Simulation summary

ωB97M-V//ωB97X-D3(BJ) gives the gas-phase silylation Ru(acac)2(CO)2 + SiH2Cl2 → Ru(SiHCl2)(acac)(CO)2 + Hacac (Hacac: acetylacetone (enol), acac: acetylacetonate) an Eckart tunneling correction factor for the highest transition state at 100 °C of 1.4, an Eckart tunneling correction factor for the highest transition state at 200 °C of 1.2, an Eckart tunneling correction factor for the highest transition state at 300 °C of 1.1 and an Eckart tunneling correction factor for the highest transition state at 400 °C of 1.1. ωB97M-V//ωB97X-D3(BJ) gives the gas-phase protolysis MoCp2Cl2 + HCOOH → Mo(HCOO)CpCl2 + CpH an Eckart tunneling coefficient at the highest-lying TS of the triplet channel at 100 °C of 4.7, an Eckart tunneling coefficient at the highest-lying TS of the triplet channel at 200 °C of 2.4, an Eckart tunneling coefficient at the highest-lying TS of the triplet channel at 300 °C of 1.8 and an Eckart tunneling coefficient at the highest-lying TS of the triplet channel at 400 °C of 1.5. ωB97M-V//ωB97X-D3(BJ) predicts that the gas-phase protolysis Pt(CH3)CpF2 + HF → PtCpF3 + CH4 has an Eckart tunneling correction factor for the highest transition state at 100 °C of 1, an Eckart tunneling correction factor for the highest transition state at 200 °C of 1, an Eckart tunneling correction factor for the highest transition state at 300 °C of 1 and an Eckart tunneling correction factor for the highest transition state at 400 °C of 1. ωB97M-V//ωB97X-D3(BJ) predicts that the gas-phase protolysis SiCl(CH3)3 + CH3C(O)OH → Si(CH3)3(OC(CH3)(O)) + HCl has an Eckart tunneling correction factor for the highest transition state at 100 °C of 1, an Eckart tunneling correction factor for the highest transition state at 200 °C of 1, an Eckart tunneling correction factor for the highest transition state at 300 °C of 1 and an Eckart tunneling correction factor for the highest transition state at 400 °C of 1. ωB97M-V//ωB97X-D3(BJ) predicts that the gas-phase protolysis InH2(CH3) + H2 → InH3 + CH4 has an Eckart tunneling correction factor for the highest transition state at 100 °C of 12, an Eckart tunneling correction factor for the highest transition state at 200 °C of 3.5, an Eckart tunneling correction factor for the highest transition state at 300 °C of 2.2 and an Eckart tunneling correction factor for the highest transition state at 400 °C of 1.7. ωB97M-V//ωB97X-D3(BJ) predicts that the gas-phase oxidative addition of HBr to PtCl2(CO)2 to form PtHBrCl2(CO)2 has an Eckart tunneling correction factor for the highest transition state at 100 °C of 1.3, an Eckart tunneling correction factor for the highest transition state at 200 °C of 1.2, an Eckart tunneling correction factor for the highest transition state at 300 °C of 1.1 and an Eckart tunneling correction factor for the highest transition state at 400 °C of 1.1.